gaseous AlH2(NMe2) (name: (dimethylamido)dihydridoaluminium) was studied in binary-encounter-Bethe (BEB) theory on G0W0 levels//ωB97X-D3(BJ) (remark: not checked against measurements), where its total electron-impact ionization cross section at 10 eV equals 0.183 Å², its total electron-impact ionization cross section at 12 eV equals 0.635 Å², its total electron-impact ionization cross section at 15 eV equals 2.03 Å², its total electron-impact ionization cross section at 20 eV equals 5.01 Å², its total electron-impact ionization cross section at 30 eV equals 9.06 Å² and its total electron-impact ionization cross section at 50 eV equals 12.0 Å². gaseous LuH3 (name: lutetium trihydride) was studied in binary-encounter-Bethe (BEB) theory on G0W0 levels//ωB97X-D3(BJ) (remark: not checked against measurements), where its total electron-impact ionization cross section at 10 eV equals 0.0630 Å², its total electron-impact ionization cross section at 12 eV equals 0.775 Å², its total electron-impact ionization cross section at 15 eV equals 1.99 Å², its total electron-impact ionization cross section at 20 eV equals 3.53 Å², its total electron-impact ionization cross section at 30 eV equals 5.23 Å² and its total electron-impact ionization cross section at 50 eV equals 6.32 Å². gaseous AsH(vinyl) (name: hydrido(vinyl)arsenic) was studied in binary-encounter-Bethe (BEB) theory on G0W0 levels//ωB97X-D3(BJ) (remark: not checked against measurements), where its total electron-impact ionization cross section at 10 eV equals 0.253 Å², its total electron-impact ionization cross section at 12 eV equals 0.919 Å², its total electron-impact ionization cross section at 15 eV equals 2.36 Å², its total electron-impact ionization cross section at 20 eV equals 4.63 Å², its total electron-impact ionization cross section at 30 eV equals 7.70 Å² and its total electron-impact ionization cross section at 50 eV equals 9.74 Å². Within binary-encounter-Bethe (BEB) theory on G0W0 levels//ωB97X-D3(BJ), gaseous WSF3 (name: trifluorosulfidotungsten) (remark: not checked against measurements) is found to have a total electron-impact ionization cross section at 10 eV of 0.0787 Å², a total electron-impact ionization cross section at 12 eV of 0.360 Å², a total electron-impact ionization cross section at 15 eV of 1.35 Å², a total electron-impact ionization cross section at 20 eV of 3.48 Å², a total electron-impact ionization cross section at 30 eV of 7.02 Å² and a total electron-impact ionization cross section at 50 eV of 10.1 Å². Within binary-encounter-Bethe (BEB) theory on G0W0 levels//ωB97X-D3(BJ), gaseous SnCl(NH2)2 (name: diamidochlorotin) (remark: not checked against measurements) is found to have a total electron-impact ionization cross section at 10 eV of 0.199 Å², a total electron-impact ionization cross section at 12 eV of 0.880 Å², a total electron-impact ionization cross section at 15 eV of 2.77 Å², a total electron-impact ionization cross section at 20 eV of 5.87 Å², a total electron-impact ionization cross section at 30 eV of 9.95 Å² and a total electron-impact ionization cross section at 50 eV of 13.0 Å². gaseous GeCl2(NH3) (name: amminedichlorogermanium) was studied in binary-encounter-Bethe (BEB) theory on G0W0 levels//ωB97X-D3(BJ) (remark: not checked against measurements), where its total electron-impact ionization cross section at 10 eV equals 0.129 Å², its total electron-impact ionization cross section at 12 eV equals 0.930 Å², its total electron-impact ionization cross section at 15 eV equals 3.21 Å², its total electron-impact ionization cross section at 20 eV equals 6.57 Å², its total electron-impact ionization cross section at 30 eV equals 11.0 Å² and its total electron-impact ionization cross section at 50 eV equals 14.1 Å². gaseous Bi(NH2)3 (name: triamidobismuth) was studied in binary-encounter-Bethe (BEB) theory on G0W0 levels//ωB97X-D3(BJ) (remark: not checked against measurements), where its total electron-impact ionization cross section at 10 eV equals 0.306 Å², its total electron-impact ionization cross section at 12 eV equals 1.24 Å², its total electron-impact ionization cross section at 15 eV equals 3.04 Å², its total electron-impact ionization cross section at 20 eV equals 6.05 Å², its total electron-impact ionization cross section at 30 eV equals 10.1 Å² and its total electron-impact ionization cross section at 50 eV equals 13.2 Å². gaseous SeBr (name: selenium monobromide) was studied in binary-encounter-Bethe (BEB) theory on G0W0 levels//ωB97X-D3(BJ) (remark: not checked against measurements), where its total electron-impact ionization cross section at 10 eV equals 0.178 Å², its total electron-impact ionization cross section at 12 eV equals 0.799 Å², its total electron-impact ionization cross section at 15 eV equals 2.36 Å², its total electron-impact ionization cross section at 20 eV equals 4.60 Å², its total electron-impact ionization cross section at 30 eV equals 7.19 Å² and its total electron-impact ionization cross section at 50 eV equals 8.74 Å².